{"formula": "aqueous [CeF3(H2O)5]⁺", "case": "dodecahedral, singlet", "xc": "B3LYP-D4/C-PCM with no outer waters", "O–H bond length for the most positively charged H [Å]": 0.971, "zero point energy EZP [kJ mol⁻¹]": 326.0, "coordination number of Ce": 8}
{"formula": "[Ir(OH)4(H2O)2] in water", "case": "six-coordinate octahedral, total spin 1/2", "xc": "B3LYP-D4/C-PCM with no outer waters", "O–H bond length for the most positively charged H [Å]": 0.974, "zero point energy EZP [kJ mol⁻¹]": 277.2, "coordination number of Ir": 6}